DFT results

| Formula | Symmetry | System | Method | Result |
|---|---|---|---|---|
| Cr$_3$Ta$_2$Si | P6$_3$/mmc | - | r2SCAN+rVV10 | density 11.21 g/cm³; energy above competing phases 9 meV/atom; cohesive energy 5.76 eV/atom; states at Fermi level 0.31 per eV per atom |
| Al$_2$MgSiN$_4$ | I-42m | (102) slab | r2SCAN | surface energy 2.41 J/m² |